DFT results

* substitutional gallium on an titanium site in a-Ti₄₇N₃₃O₂₀, mean across local environments, one per site: RPBE on r2SCAN geometries (remark: not checked against measurements; a learned potential made the glass; some hops don't start from their lowest state; only 2 sites gave a value; sites were chosen for an easy hop of the host's atom) energy gained on bringing a Ti vacancy from far away to a neighbouring site 0.03 eV, migration energy for exchange with a neighbouring Ti vacancy 0.31 eV, activation energy offset from titanium self-diffusion by vacancy hopping (migration energy difference minus vacancy binding energy) -0.67 eV
* alpha-Al2O3 [R-3c], C on O's site next to Mg on Al's site, charge -1, spin 1, about C1 symmetry: r2SCAN on HSE06 geometries (remark: such values missed their lab check; not corrected for spin contamination) DSS 22952 MHz, magnitude of the transverse zero-field splitting from dipolar spin-spin coupling alone 157 MHz